Computed values

PBEsol predicts that interstitial O in a stack of amorphous SiO2 between W(110) electrodes with 1.8 more O per nm² (3.6 Å inside the electrode from interface 1, 8.8×10¹³ per cm²) (remark: one site in one model) has a Bader charge of the O atom of -1.28 e.